DFT results

We ran DFT-HSE06 on AsGaIn2P2 in Cm and found that its computed smallest direct gap is 1.181 eV and its hole mass (harmonic mean over directions) is 0.172 m_e.
We ran DFT-PBEsol on the point defect Pd_Rh (next to 2 Cu, 6 Mg and 6 Rh) in CuMg5Rh6 in C2/m (substituted fraction x = 1/12) and found that its density of states within about 0.4 eV of the Fermi level is 0.840 states/eV per atom.
When the point defect v_Ru^0 (next to 1 Ag, 7 Al, 2 Co and 4 Ru) in AgAl5CoRu3 in Cm (vs. pure elements, 30 atoms/cell) is calculated with DFT-PBEsol, the formation energy is 1.85 eV.
When a KO6Ru2Sc(100) slab in Imm2 (11.3 Å thick) is calculated with DFT-r2SCAN, the work function is 5.06 eV.
When a (0001) film of cobalt (ca. 15 Å thick, outermost cobalt exchanged for iron) is calculated with DFT-PBEsol, the density of states within about 0.2 eV of the Fermi level is 0.908 states/eV per atom, the spin polarisation near the Fermi level is -62.84 % and the largest spin moment on one atom is 2.885 μB.
We ran DFT-PBEsol on the point defect Y_La in AuLaPb in Cmc21 (substituted fraction x = 1/8) and found that its substitution energy is 0.21 eV.
When RaCaScSbO6 in F-43m is calculated with DFT-PBEsol (remark: doubtful: the cell and its end members may not have kept one structure), the energy of mixing from Ra2ScSbO6 and Ca2ScSbO6 in the Fm-3m structure is 20.15 meV/atom.
We ran DFT-PBEsol on a Br2Cl4Cs2Sn(100) slab in I4/mmm (11.3 Å thick) and found that its surface energy is 0.09 J/m2.
We ran DFT-r2SCAN on the point defect Co_W in Al5W in P6322 (dopant: Co, 25%) and found that its density of states within about 0.4 eV of the Fermi level is 0.310 states/eV per atom.
We ran DFT-PBEsol on a Co2Ge2Ni(11-20) slab in P-6m2 (5.8 Å thick) (remark: not the ground state) and found that its surface energy is 1.64 J/m2.
When a CoPTe(100) slab in Pmn21 (5.4 Å thick) is calculated with DFT-PBEsol, the work function is 4.82 eV.
We ran DFT-r2SCAN on the point defect B_C in C2HfW2 in R-3m (substituted fraction x = 1/14) and found that its density of states within about 0.4 eV of the Fermi level is 0.401 states/eV per atom.
When the point defect Ru_Nb^0 in Nb2Ru3Y in P4/mmm (24-site supercell) is calculated with r2SCAN+D3(BJ), the density of states within about 0.4 eV of the Fermi level is 0.794 states/eV per atom.
We ran r2SCAN+SOC on Ag4Ba3Sn2 in C2/m and found that its density of states within about 0.2 eV of the Fermi level is 0.526 states/eV per atom.
When the point defect Fe_Ga (site 2 of 2) in As3BGaIn in P1 (substituted fraction x = 1/4) is calculated with DFT (LDA), the net spin moment of the cell is 3.042 μB and the largest spin moment on one atom is 2.420 μB.
When the point defect B_N in NTi3Zn3 in Fd-3m (substituted fraction x = 1/4) is calculated with DFT-HSE06, the substitution energy is 2.85 eV.
When the point defect Sn_In (site 1 of 3) in In6Pd in P4/mmm (substituted fraction x = 1/24) is calculated with DFT-HSE06, the density of states within about 0.4 eV of the Fermi level is 0.406 states/eV per atom.
When Nb5PbTa3 in Imm2 is calculated with DFT-PBEsol (remark: doubtful: the cells may differ in a second way, such as a distortion that only some of them made, so their differences needn't come from the stated change), the density of states within about 0.4 eV of the Fermi level is 0.944 states/eV per atom and the energy of mixing from Nb8Pb and Ta8Pb in the I4/mmm structure is -0.029 meV/atom.
We ran PET-MAD-S 1.6 (machine-learned potential) on Ga2NTa4 in Pbam and found that its lowest optical phonon at the zone centre (negative if imaginary) is 42.05 cm⁻¹.
When Cu4Ni5 in I4/mmm is calculated with EAM (force field), the elastic constant C44 is 109.8 GPa, the Poisson's ratio (Hill average) is 0.279, the longitudinal speed of sound in a polycrystal is 5.280 km/s, the transverse speed of sound in a polycrystal is 2.922 km/s and the elastic Debye temperature is 432.1 K.
When the point defect v_Zn^0 in La5Pd5Zn2 in C2/m (36-site supercell) is calculated with DFT-PBEsol, the density of states within about 0.4 eV of the Fermi level is 0.685 states/eV per atom.
We ran DFT-PBEsol on a L12 Mn3Sb(111) slab in Pm-3m (8.7 Å thick) and found that its density of states within about 0.2 eV of the Fermi level is 1.045 states/eV per atom, its spin polarisation near the Fermi level is -13.99 % and its largest spin moment on one atom is 2.495 μB.
We ran DFT-HSE06 on the point defect Mg_Cd (next to 4 S) in CdS3SeZn3 in P3m1 (substituted fraction x = 1/8) and found that its computed widest gap near the Fermi level is 1.814 eV and its computed gap between filled and empty levels is 1.814 eV.
When the point defect v_Se^0 in S2Se2SnTa in P-3m1 (vs. pure elements, 24 atoms/cell) is calculated with TM (remark: doubtful: it includes the strain energy of another functional's geometry), the formation energy is 2.70 eV.
When the (010) surface of Cd4ZnS4Se in Imm2 (6.1 Å film) is calculated with vdW-DF-C09, the electron affinity is 3.88 eV.
When BiHSrZn in P3m1 is calculated with r2SCAN+D4, the electron effective mass is 0.07 m_e.
When BiCaCu in P63mc is calculated with DFT-PBEsol, the lattice constant a is 4.591 Å, the lattice constant c is 7.540 Å, the density is 7.543 g/cm³, the mean distance to the nearest neighbour is 2.820 Å and the shortest distance between two atoms is 2.739 Å.
We ran DFT-PBEsol on a Fe3MnNi2(110) slab in P4mm (4.0 Å thick) and found that its mean distance to the nearest neighbour is 2.338 Å, its distance between the film's outermost nuclei is 2.099 Å and its shortest distance between two atoms is 2.298 Å.
When the point defect v_Na^0 in sodium hexafluoroiridate(IV) in P-31m (vs. pure elements, 27 atoms/cell) is calculated with DFT-PBEsol, the formation energy is 3.54 eV.
When CuRh4Zr5 in P4/mmm is calculated with PET-OMAD-S (machine-learned potential), the volume is 17.1 Å³/atom.
When LuO2P2YZn2 in P2/m is calculated with MACE-MPA-0+D3(BJ) (machine-learned potential), the volume is 16.0 Å³/atom.
When the point defect N_i^0 in Hf4N4Nb in I4/m (36-site supercell) is calculated with DFT-r2SCAN, the density of states within about 0.4 eV of the Fermi level is 0.291 states/eV per atom.